Computed values

Task: estimate the rev-vdW-DF2 result for N2H4* on Ni(111).
Answer: d(N_ads–Ni_surf), shortest 2.02 Å, internal N-H bond length of the adsorbate 1.03 Å and internal N-N bond length of the adsorbate 1.47 Å

Q: What does rev-vdW-DF2 give for SiI2N(C(CH3)(NCH3))(CH3) adsorbed on the nickel-terminated (100) surface of δ-phase Ni2Si (indexed with b < a < c) (remark: some starts fell apart, so it may be short-lived)?
A: The d(N_ads–Ni_surf), shortest is 1.96 Å, the d(Si_ads–Ni_surf), shortest is 2.19 Å, the d(I_ads–Ni_surf), shortest is 2.61 Å, the d_max(C-N) within the adsorbate is 1.50 Å, the internal C-C bond length of the adsorbate is 1.51 Å and the internal N-Si bond length of the adsorbate is 1.91 Å.